Computed values

Within HSE06 at r²SCAN's lattice, Mg_In–P_In in indium(III) phosphide (InP) (charge -1, C1 symmetry, local vibrational mode: the highest of 14 found about its light atoms) (remark: further local modes may be missing) is found to have a harmonic mode frequency ω (64-site supercell, Brillouin zone sampled at one point) of 430 1/cm.
The Si_N defect in indium(III) nitride (InN) was studied in DFT (r2SCAN), where its silicon displacement from the lattice site in the +4 charge state equals 2.47 angstrom.
the reaction NiCl* → Ni* + Cl* on Ni/Si-terminated NiSi(010) (axes b < a < c) was studied in rev-vdW-DF2 (remark: this method puts whole depositions too far uphill), where its reaction energy with each species adsorbed separately equals -0.16 eV.
The band of the N-H stretch of hydrogen-bonded NH bonded to Ga and Hf (one mode per cell) at the reacting site after the step N-H* + HfCl4 → N-HfCl3* + HCl on (10-10) surface of GaN with one NH2 group bonded to each outermost gallium and one hydrogen atom to each outermost nitrogen (simulation cell of 1.0 nm²) was studied in rev-vdW-DF2 (remark: the product may have lower forms), where its mean bond distance of the stretching bonds equals 1.041 angstrom.
Within r²SCAN molecular dynamics, one impact of a neutral 15 eV Ar atom on bare (100)-oriented TiN surface (normal impact, line of incidence missing the top N by 1.08 Å and the Ti 0.2 Å below the top by 1.12 Å, substrate at 0 K, z measured downward from the highest host atom, z < 0 above) (remark: one trajectory, not a mean) is found to have a projectile depth at 61.5 fs of -1.17 angstrom, a projectile depth at 81.2 fs of -1.74 angstrom, a projectile depth at 98 fs of -2.40 angstrom, a projectile depth at 112 fs of -2.98 angstrom, a projectile depth at 126.1 fs of -3.57 angstrom and a projectile depth at 140.1 fs of -4.16 angstrom.
Within LC-ωPBE-D3(BJ)/SMD//B3LYP-D4, HF-induced splitting of SiF3-OSiH3 (SiO2 model cluster) at its Si–O bond under aqueous conditions (with 2 extra explicit water molecules and 1 M etchant, via an associative route) (remark: this method missed its lab check) is found to have a Gibbs free energy of activation ΔG‡ at 25 °C for the greatest climb from the reactants or any previously reached minimum of 49.5 kJ/mol and a log10 of the pseudo-first-order Eyring rate constant per bond in s⁻¹ at 25 °C and 1 mol/L etchant of 4.1.
Ca_Ga–Li_Ga in monoclinic gallia (charge 0, spin 1/2, on the Ga site with 4 O at a mean 1.84 Å and the Ga site with 6 O at a mean 2.00 Å, about C1 symmetry, nucleus: O with 1 O at 1.31 Å, 1 Ga at 2.18 Å and 1 Ca at 2.43 Å, with the most spin) was studied in hybrid DFT (HSE06), where its ¹⁷O A-tensor eigenvalue of smallest magnitude equals 41.7 MHz, its ¹⁷O A-tensor eigenvalue of intermediate magnitude equals 45.2 MHz, its largest-magnitude principal value of the ¹⁷O hyperfine tensor equals -237 MHz and its core correction A1c to the ¹⁷O Fermi-contact hyperfine coupling equals 77.2 MHz.
The etch step (*N)SiF3 + HF(g) + HF(g) → *NH + HF(g) + SiF4(g) (HF breaking the last Si-N back bond, with a second HF as the proton's relay; once the site has reacted with 2 HF; the site also has a dative bond) on β-Si3N4(0001) terminated with 6.0 NH2/nm² and 6.0 NH/nm² (cell area 1.50 nm²) was studied in ωB97M-V//r²SCAN+rVV10 (remark: r2SCAN+rVV10 missed its lab check on barriers; a higher saddle may lie on the way; a lower path may exist; the reference surface relaxed to a lower form; the saddle covers only a later part of the step), where its transition-state energy vs. reactants at infinite separation equals 0.51 eV.